Simulation summary

BP(110)/SiC2N4(110) stack by r2SCAN+rVV10 → work of separation 0.829 J/m², shortest distance across 1.47 Å, interface dipole 0.432 eV
Pnma Ir2Si(100) on I4/mmm Ba2PbO4(112) by r2SCAN+rVV10 → shortest distance across 1.62 Å, interface dipole 1.30 eV
GaSb/In0.75Al0.25As0.75Sb0.25 on GaSb(001) by HSE06+SOC → electron barrier from the first layer into the second -0.525 eV, hole barrier from the first layer into the second 0.467 eV, calculated first layer's gap 0.589 eV, calculated second layer's gap 0.531 eV
CoSi(110)/Ag3AsS3(11-20) stack by r2SCAN+rVV10 (remark: this method failed a lab check: work of separation) → work of separation 1.35 J/m²
Ba3V2O8(0001)/MoSe2(0001) heterojunction by r2SCAN+rVV10 with HSE06 band edges → valence offset (film less substrate) -0.561 eV, conduction offset (film less substrate) 3.38 eV
Pnma BaSi2O5(100) on F-43m ZnSe(111)A by r2SCAN+rVV10 with HSE06 band edges → valence offset (film less substrate) -2.88 eV, conduction offset (film less substrate) 1.46 eV
1L-MoSe2/PtTe by r2SCAN+rVV10 → unrelaxed work of separation 0.341 J/m², spacing 3.43 Å, work function of the contact 4.79 eV, change of vacuum level on adding the sheet 0.0419 eV
Hf3Ge2(111)/Cu2ZnSiS4(110) stack by r2SCAN+rVV10 (remark: this method failed a lab check: work of separation) → work of separation 1.86 J/m²
film of Ti3SiC2(0001) on Ca2Si(001) by r2SCAN+rVV10 with HSE06 band edges (remark: this method failed a lab check: a barrier's change between two metals on one substrate) → electron barrier 0.392 eV, hole barrier 0.284 eV
TaB(010)/ZrGeTe4(010) stack by r2SCAN+rVV10 (remark: this method failed a lab check: work of separation) → work of separation 2.44 J/m²
SnO on MoSSe by r2SCAN+rVV10 with HSE06 band edges → electron barrier from the lower sheet into the upper 1.44 eV
SrMg(110)/hexagonal MoS2(0001) stack by r2SCAN+rVV10 (remark: this method failed a lab check: work of separation) → work of separation 0.912 J/m²
P4/mmm SrNb4O6(001) on I4/mmm Sr3Ti2O7(001) by r2SCAN+rVV10 → shortest distance across 2.23 Å, interface dipole 1.65 eV
PtSeTe/MoTeSe vdW heterojunction by r2SCAN+rVV10 with HSE06 band edges (remark: this method failed a lab check: barrier for holes) → hole barrier from the lower sheet into the upper -0.854 eV
HfSi(001)/BaMg2P2(0001) stack by r2SCAN+rVV10 → shortest distance across 2.54 Å, interface dipole 0.792 eV
P63/mmc Sm(0001) on Cmcm YBO3(100) by r2SCAN+rVV10 → shortest distance across 2.33 Å, interface dipole 1.20 eV
BaMg2P2(10-11)/CuInS2(103) heterojunction by r2SCAN+rVV10 with HSE06 band edges → valence offset (film less substrate) -0.473 eV, conduction offset (film less substrate) 0.0955 eV
Pnnm FeP2(010) on P63mc ZnO(10-10) by r2SCAN+rVV10 with HSE06 band edges → valence offset (film less substrate) 1.35 eV, conduction offset (film less substrate) 0.442 eV
ScAl3C3(0001)/ZnO(0001)A heterojunction by r2SCAN+rVV10 with HSE06 band edges → valence offset (film less substrate) 2.42 eV, conduction offset (film less substrate) 0.627 eV
Fm-3m Li2S(110) on F-43m GaAs(110) by r2SCAN+rVV10 with HSE06 band edges → valence offset (film less substrate) -2.28 eV, conduction offset (film less substrate) 0.738 eV
WSTe/MoSTe vdW heterojunction by HSE06 with r2SCAN's spin-orbit shift → calculated lower sheet's gap 1.49 eV, calculated upper sheet's gap 1.65 eV
BaCdO2 [Pnma] by DFT-HSE06 → complexity factor of the holes in HSE06 3.4, hole mass in HSE06, in the lightest direction 0.67 mₑ, hole mass in HSE06, in the heaviest direction 6.29 mₑ, least vertical distance from the holes' band to the next, near its edge, in HSE06 0.00 eV, assured complexity factor of the holes in HSE06 2.8, assured density-of-states mass of the holes in HSE06 2.80 mₑ
I4mm Pb2ZrTiO6(100) [perovskite (110)] on Fm-3m GeTe(110), fit 2 by r2SCAN+rVV10 with HSE06 band edges → valence offset (film less substrate) -2.98 eV
Li(100)/Mn2Au(001) stack, lattice match 2 by r2SCAN+rVV10 → work of separation 2.38 J/m², shortest distance across 2.61 Å, contact potential -1.59 eV
Al0.9375Ga0.0625N/GaN on AlN(0001) by HSE06+SOC → electron barrier from the first layer into the second -1.29 eV, calculated first layer's gap 5.47 eV, calculated second layer's gap 3.32 eV
Ti5Al2C3(0001)/WC(10-11) stack by r2SCAN+rVV10 → work of separation 4.77 J/m², shortest distance across 2.34 Å, contact potential 0.583 eV
Fd-3m TiW(110) [bcc (110)] on P42/mnm MgF2(110) by r2SCAN+rVV10 with HSE06 band edges (remark: this method failed a lab check: a barrier's change between two metals on one substrate) → electron barrier 2.50 eV, hole barrier 7.13 eV
LaOCl/SnS vdW heterojunction by r2SCAN+rVV10 with HSE06 band edges → electron barrier from the lower sheet into the upper 0.751 eV
I41/amd ThCl4(001) on F-43m YNiSb(100) by r2SCAN+rVV10 → work of separation 0.789 J/m², shortest distance across 2.22 Å, interface dipole 0.347 eV
SnS2(0001)/Y3TaO7(110) heterojunction by r2SCAN+rVV10 with HSE06 band edges → valence offset (film less substrate) -0.298 eV, conduction offset (film less substrate) -3.08 eV
Pm-3m SrZrO3(100) on Fd-3m Ge(110), fit 4 by r2SCAN+rVV10 with HSE06 band edges → valence offset (film less substrate) -3.03 eV, conduction offset (film less substrate) 1.15 eV
Mo3Ge(100)/ferroelectric orthorhombic ZrO2(110) stack, lattice match 3 by r2SCAN+rVV10 → shortest distance across 1.97 Å, interface dipole 1.36 eV